First-principles data

When the bound I–vacancy pair, with the vacancy on the Ta site, in TaC (Fm-3m) is calculated with PBEsol on rescaled r²SCAN geometries (remark: not checked against measurements; the small cell strains the interstitial, raising its energy), the log10 of the vacancy-to-host-atom ratio at which half of the iodine is trapped at 100 °C is -115.4, the log10 of the vacancy-to-host-atom ratio at which half of the iodine is trapped at 400 °C is -63.7 and the log10 of the vacancy-to-host-atom ratio at which half of the iodine is trapped at 800 °C is -39.8.
We ran PBEsol on rescaled r²SCAN geometries on I at a vacancy trap site in W (Pm-3n) (the lowest of the inequivalent W sites) (remark: not checked against measurements; the small cell strains the interstitial, raising its energy) and found that its log10 of the vacancy-to-host-atom ratio at which half of the iodine is trapped at 100 °C is -144.1, its log10 of the vacancy-to-host-atom ratio at which half of the iodine is trapped at 400 °C is -79.7 and its log10 of the vacancy-to-host-atom ratio at which half of the iodine is trapped at 800 °C is -49.9.
We ran r2SCAN on I trapped at a vacancy of Ni in NiAl (Pm-3m) (remark: not checked against measurements; the lowest interstitial has a host atom off its site, which may take a high barrier to reach; the small cell strains the interstitial, raising its energy) and found that its log10 of the vacancy-to-host-atom ratio at which half of the iodine is trapped at 100 °C is -55.9, its log10 of the vacancy-to-host-atom ratio at which half of the iodine is trapped at 400 °C is -30.3 and its log10 of the vacancy-to-host-atom ratio at which half of the iodine is trapped at 800 °C is -18.3.